α-cristobalite SiO2(101) surface with 2.4 OSi(CH3)3 and 2.4 OH groups per nm², surface C atom (bonded to 3 H, and to Si of the adsorbate; 0.8 Å below the adsorbate-free surface's top heavy atom) beside reacted SiF4 (split into CH3F3Si (with CH3 from the slab, with no bond to the surface) and F (on Si)), θ = 0.61 nm⁻² | r2SCAN ΔSCF on r2SCAN+rVV10 geometries (remark: its lab check passed, but had no case like this; one of several forms of this termination; other products may be lower) | C 1s core ionization energy (relative to the vacuum level of the surface with no adsorbate, calibrated using one experimental peak): 289.57 eV
La-substituted wurtzite Al0.75Sc0.25N (8.33% cation-site substitution), (0001) epitaxial film, +1% biaxial strain, alloy modeled by one Al32Sc12La4N48 SQS, polarization reversal of 48 formula units along the lowest path found without constraints | LDA (remark: not checked against measurements) | ferroelectric switching barrier: 55.6 meV per formula unit
O-site N dopant in amorphous InGaZnO (In/Ga/Zn = 1/1/2), charge 0, with N bonded to Zn at 2.01 Å, In at 2.10 Å, In at 2.15 Å, Zn at 2.22 Å | r²SCAN (remark: a learned potential made the glass) | Bader effective charge of that N: -1.18 e
GaAs (gallium monoarsenide) (space group F-43m), vacancy-type Frank partial dislocation, Burgers vector 1/3⟨111⟩, line along ⟨110⟩, fault plane (111), core structure: 5/7 ring, with every atom fourfold, dipole array with cores 17 Å apart | r²SCAN (remark: not checked against measurements) | Kb²/4π: 0.342 eV/Å | average excess volume per unit length of the As-core and Ga-core dislocations: 1.9 Å³/Å
3C-carborundum, lanthanum on the carbon site, charge state +3, La relaxed off-center | r²SCAN | interatomic distance from La to each of its 2 nearest Si among the neighbours of La and of its original site: 2.50 angstrom | longitudinal force constant between La and each of the 2 nearest Si atoms neighboring it or its starting site: 13.5 eV/Å² | interatomic distance from La to each of its 4 nearest C among the neighbours of La and of its original site: 2.60 angstrom | longitudinal force constant between La and each of the 4 nearest C atoms neighboring it or its starting site: 3.7 eV/Å² | distance r(La–Si) to the 3rd–4th nearest Si (counting atoms neighbouring La or its initial position): 2.81 angstrom | radial force constant for the 3rd to 4th shortest La–Si contacts (counting Si atoms neighbouring La or its unrelaxed site): 7.3 eV/Å²
one Au atom on free-standing monolayer 1H-MoSe2 with two neighbouring empty Se columns, where it lands, in a periodic sheet of 77 atoms | r2SCAN+rVV10 | absolute HOMO level on the vacuum scale, atom side: -5.35 eV | LUMO energy relative to the vacuum level on the atom's side: -4.95 eV
sphalerite-structure AlN:(Ca,Ta) with 33.3 at.% Ca and 16.7 at.% Ta relative to all cations, σ = 0, single SQS configuration, Al24Ca16Ta8N48 | HSE06 on r2SCAN+rVV10 geometries (remark: not checked against measurements) | valence-band-edge shift from the wurtzite phase, referenced to the anions: 0.01 eV | E_CBM − E_CBM(wurtzite), aligned at the anions: -0.58 eV
Mg-substituted wurtzite ZnO (16.7% cation-site substitution), σ = 0, monodomain, single SQS configuration, Zn40Mg8O48 | HSE06 (remark: the same calculation in r2SCAN+rVV10 missed its lab check) | piezoelectric charge constant d33: 10.9 pm/V | piezoelectric charge constant d31: -5.2 pm/V | piezoelectric charge constant d15: -9.7 pm/V | effective thin-film piezoelectric constant d33,f, clamped in plane, along c: 5.89 pm/V
a-Ga-Zn-O (cation ratio Ga:Zn = 1:2), metal atom (of those within 4 Å) whose 1s level changes most at an O vacancy (charge +2) | LAK on r2SCAN geometries (remark: such values missed their lab check; a learned potential made the glass; some sites include a lasting rearrangement of the glass) | average magnitude of C_Q(⁶⁷Zn) over 6 such Zn sites: 37.4 MHz | minimum absolute nuclear quadrupole coupling constant C_Q of zinc-67 among 6 sites where that atom is zinc: 18.9 MHz | maximum magnitude of the ⁶⁷Zn quadrupolar coupling constant C_Q over 6 sites where that atom is Zn: 55.2 MHz | site-to-site variation in the absolute ⁶⁷Zn quadrupole coupling constant C_Q (1σ, 6 zinc sites): 15.7 MHz
aqueous half-reaction [Cu(C3H6NO2)(H2O)4]⁺ + e⁻ ⇌ [Cu(C3H6NO2)(H2O)] + 3 H2O, ligand, in any protonation state: L-alaninate | ωB97M-V/C-PCM//B3LYP-D4 with no outer waters and a literature proton hydration energy (remark: the same calculation in ωB97M-V/SMD missed its lab check) | E°_red (vs. SHE): 0.32 V
α-aluminium oxide, phosphorus on the oxygen site, -1 charge state, 1 × 10²⁰ defects per cm³, excluding scattering by free carriers, isotropic average | r2SCAN + T-matrix and Boltzmann transport (remark: this method missed its lab check on dopants that give free carriers; the defect's scattering is probably a little low) | lattice thermal conductivity κL at 300 K for a boundary mean free path of 20 nm: 10.3 W/(m·K) | lattice thermal conductivity κL at 300 K for a boundary mean free path of 100 nm: 16.1 W/(m·K) | lattice thermal conductivity κL at 300 K for a boundary mean free path of 1000 nm: 23.8 W/(m·K)
monoclinic hafnium dioxide (space group P21/c), native hafnium interstitial, overall spin moment 0 μB when the defect charge is +4, 1 μB when it is +3 | DD-r2SCAN (remark: an unsure charge correction; such values missed their lab check) | vertical emission energy for radiative electron capture at charge state +4: 2.00 eV | vertical excitation energy from the defect level to the CBM, initial charge state +3: 3.77 eV
InGaZnO4 in the amorphous state, O atom (bonded to 2 In and 1 Ga; to 2 In, 1 Ga and 1 Zn without the defect; 1.80 Å from the defect) at interstitial H (charge +1; as a hydroxyl; nearest metals Zn at 2.5 Å, In at 2.6 Å, Ga at 3.0 Å, In at 3.0 Å and In at 3.2 Å) | HSE06 on r2SCAN geometries (remark: such values missed their lab check; a learned potential made the glass; includes a lasting rearrangement of the glass; the sign means little, as η is near 1) | C_Q(¹⁷O): 3.86 MHz
*CH2C(O)O + *O → *CHC(O)O + *OH on Rh(111) | harmonic transition-state theory on RPBE//rev-vdW-DF2 | log10 of the forward reaction rate per site in s⁻¹ at unit coverages and 200 °C: -4.0 | log10 of the forward reaction rate per site in s⁻¹ at unit coverages and 300 °C: -1.0 | log10 of the forward reaction rate per site in s⁻¹ at unit coverages and 400 °C: 1.1 | log₁₀(k_−1/s⁻¹), reverse step, per site with θ = 1 for each reacting adsorbate, T = 300 °C: 1.1
amorphous In-Ga-Zn oxide (In:Ga:Zn = 2:1:2), O atom (bonded to 2 In, 1 Ga and 1 Zn; 2.78 Å from the defect) at an O vacancy (charge 0; the missing O was bonded to 1 In, 1 Ga and 2 Zn; nearest metals Zn at 1.5 Å, Ga at 1.7 Å, In at 1.9 Å, Zn at 2.6 Å and Zn at 3.6 Å) | r²SCAN (remark: such values missed their lab check; a learned potential made the glass) | C_Q(¹⁷O): -3.74 MHz | quadrupolar asymmetry: 0.49
Cu3 cluster adsorbed on clean TiN(100), most favorable adsorption geometry found, cluster unreacted with the surface | RPBE (remark: the same calculation in r2SCAN+rVV10 missed its lab check) | energy gain per atom on clustering of isolated adatoms (positive if clustering is favourable): 0.51 eV | energy required to detach a single atom from the cluster onto the bare surface as an isolated adatom: 0.80 eV | formation energy per atom relative to the bulk metal: 1.23 eV | average binding energy per atom of the supported cluster, free-atom reference (positive = bound): 1.81 eV
Si4O5N2 in the amorphous state, one Ar atom, at rest in the lowest-energy site of one cell, centered 3.21 Å from the nearest atom of the pristine glass, shortest contact Ar–O 3.22 Å | r2SCAN+rVV10 (remark: a learned potential made the glass) | q_Bader(Ar): 0.00 e | maximum atomic displacement of the glass: 0.02 angstrom | strain energy of the glass network: 0.00 eV
zinc blende Al0.75Sc0.25N with Be on 4.17% of the cation sites and O on 4.17% of the anion sites, stress-free, one quasi-random Al34Sc12Be2N46O2 cell | r2SCAN+rVV10 | cell volume normalised by the number of cation sites: 22.44 Å³
wurtzite-structure GaN containing 16.7 at.% zinc and 16.7 at.% germanium relative to total cations, σ = 0, single SQS configuration, Ga32Zn8Ge8N48 | r2SCAN+rVV10 | ECN of Ga: 3.9 | average bond distance of Ga to its bonded neighbors: 1.940 angstrom | ECN of Zn: 3.9 | average bond distance of Zn to its bonded neighbors: 2.012 angstrom | ECN of Ge: 3.9 | average bond distance of Ge to its bonded neighbors: 1.875 angstrom
gas-phase dissociation SiMe(NH2)3 → SiMe(NH2)2 + NH2 | PBE0-D3(BJ)//ωB97X-D3(BJ) (remark: not checked against measurements) | bond dissociation energy D_0: 4.56 eV
a-In-Ga-O (cation ratio In:Ga = 3:1), O atom (of those within 4 Å) whose 1s level changes most at an O vacancy holding two H (charge 0) | LAK on r2SCAN geometries (remark: such values missed their lab check; a learned potential made the glass) | ¹⁷O NMR quadrupolar coupling magnitude abs(C_Q), averaged over 4 sites: 3.06 MHz | ¹⁷O C_Q magnitude (min of 4 sites): 2.04 MHz | ¹⁷O C_Q magnitude (max of 4 sites): 5.46 MHz | 1σ scatter of absolute ¹⁷O C_Q values over 4 sites: 1.62 MHz
Cl-Si(100)(2×1) with one Si-Cl bond on each dimer atom, one impact of a neutral 25 eV Ar atom, incident along the normal, on a line that passes 0.51 Å from Cl 1.9 Å above the top and 0.27 Å from Si at the top, slab at 0 K, depths below the host's highest atom, negative above it | r2SCAN molecular dynamics (remark: one trajectory, not a mean) | projectile depth in the 1.2 fs snapshot: -5.56 angstrom | projectile depth in the 7.1 fs snapshot: -4.91 angstrom | projectile depth in the 13.1 fs snapshot: -4.26 angstrom | projectile depth in the 19.4 fs snapshot: -3.62 angstrom | projectile depth in the 24.1 fs snapshot: -3.25 angstrom | projectile depth in the 29.8 fs snapshot: -3.00 angstrom
oxygen vacancy in amorphous mixed In–Ga oxide, metal ratio In:Ga = 2:1 | r²SCAN (remark: a learned potential made the glass; not checked against measurements; the RPA puts such levels lower in energy; leaves out sites that trap nothing; some of its traps are shallow in r2SCAN, and may ionise in a larger cell) | standard deviation among sites of the thermodynamic charge transition level (+2/0): 0.30 eV | σ[ε(+2/0)] over sites, any downhill hops included for each charge state: 0.26 eV | site-to-site spread (SD) of the +2/0 CTL, both charge states held at one site: 0.33 eV
thermal (plasma-free) ALD of Ru on Ru(0001), Ru(CH2CHCHCH2)(CO)3 + O3 chemistry, doses: 10 Pa for 2 s then 100 Pa for 10 s, with 5 s purges | a mean-field microkinetic model on optB88-vdW//rev-vdW-DF2 (worse than guessing on published processes) (remark: this model missed its lab check; the precursor already loosens a ligand as it lands; the model has no sink for the precursor's carbon, so any that stays limits growth) | low-temperature edge of the ALD window for temperatures scanned from 50 to 400 °C: 225 °C